DFT results

- hydroxylated monoclinic HfO2(-111) surface (2.3 terminal OH/nm², 2.3 bridging OH/nm²), Cl atom (bonded to Hf of the surface; accepting an H bond from O) of reacted SiMe2Cl2 (split into C2H6ClSi (on Hf and O) and Cl (on Hf)), coverage 0.76 per nm²: r2SCAN+rVV10 (remark: other products may be lower) bond length Cl-Hf (to the surface) 2.48 Å, hydrogen-bond length from H to its acceptor (accepted from O) 2.27 Å, height above the adsorbate-free surface's top heavy atom 0.9 Å